With r²SCAN+rVV10, we obtain for triclinic C12H12Br2CdN2O2 in P-1, no. 2 a Bader partial charge averaged over N sites of -1.24 e, a Bader partial charge averaged over H sites of 0.07 e, a Bader partial charge averaged over Cd sites of 1.16 e, a Bader partial charge averaged over C sites of 0.33 e, a Bader partial charge averaged over O sites of -1.12 e and a Bader partial charge averaged over Br sites of -0.60 e. With r²SCAN+rVV10, we obtain for triclinic C10H14N2O2S in P-1, no. 2 an electron DOS effective mass of 3.5 m₀, a conduction-band effective DOS at 300 K of 1.6e+20 cm^-3, an energy of the next conduction band above the lowest one of 0.15 eV, a hole mass of 10 m₀, a mh* (DOS) of 12 m₀ and a VB effective density of states at 300 K of 1.1e+21 cm^-3. With r²SCAN+U, we obtain for monoclinic Li4CoPtO6 in C2, no. 5 a VB effective density of states at 300 K of 8.8e+19 cm^-3, an energy separation to the next valence band of the same spin of 0.33 eV and an energy separation between the spin-up and spin-down valence-band maxima of 0.02 eV. Calculations on monoclinic Ca6P2NBr3 in C2/m, no. 12 with r²SCAN+rVV10 yield a shortest Ca–N bond length of 2.50 Å, a shortest Ca–P bond length of 2.79 Å and a shortest Ca–Br bond length of 3.07 Å. Calculations on K3Ag2PuBr9 in C2/m with r²SCAN+U yield a plasma frequency of 0.64 eV, a root-mean-square Fermi velocity of 1.16 ×10⁵ m/s, a ρλ of 161 ×10⁻¹⁶ Ω m², a plasma frequency along the direction where it is lowest of 0.47 eV, a maximum plasma frequency of 0.74 eV and a resistivity–mean free path product along the best axis of 124 ×10⁻¹⁶ Ω m². With HSE06 hybrid DFT, we obtain for trigonal Ca3SeS2 in P-3m1, no. 164 a computed min. direct gap of 3.93 eV and a computed Eg^SOC of 3.02 eV. With r2SCAN meta-GGA, we obtain for monoclinic La5YS6 in C2/m, no. 12 a width of the hyperbolic region of 0.00 eV and an absorptive part ε2 of the interband dielectric function averaged from 800 to 2500 nm of 4.5. Calculations on tetragonal Hf4ZnP in I422, no. 97 with r2SCAN meta-GGA yield a Hf 5d orbital occupancy per atom of 3.2, a mean energy of the filled hafnium 5d states measured from the Fermi level of -1.61 eV, a Zn 3d orbital occupancy per atom of 9.9, a mean energy of the filled zinc 3d states measured from the Fermi level of -7.36 eV, a P 3p orbital occupancy per atom of 3.8 and a mean energy of the filled phosphorus 3p states measured from the Fermi level of -4.21 eV. Calculations on tetragonal AlCrMoO6 in P4_2nm, no. 102 with r²SCAN+U yield a largest magnetic moment from the spin density integrated over an atomic sphere of 2.36 μB, a mean spin-splitting energy over the uppermost 1 eV of the occupied bands of 0.074 eV, an average spin splitting in the lowest 1 eV of unoccupied states of 0.054 eV and an energy change from the most favourable altermagnetic order to the most favourable competing order of 0.0 meV per magnetic atom. Calculations on CrPd8 in I4/mmm with r2SCAN meta-GGA yield a magnetization M of 0.00 μB per atom. Calculations on monoclinic cesium neodymium tetraphosphate in P2_1, no. 4 with r2SCAN meta-GGA yield a B/G of 1.77, a longitudinal wave speed cL of 5.10 km s⁻¹, a S-wave velocity VS of 2.89 km s⁻¹, a Debye-averaged speed of sound of 3.22 km s⁻¹, a θD of 380 K and a glass limit of κ_lat of 0.95 W/m-K. Calculations on monoclinic V5O12 in C2, no. 5 with r²SCAN+U yield a conduction-band effective mass of 15.00 m₀.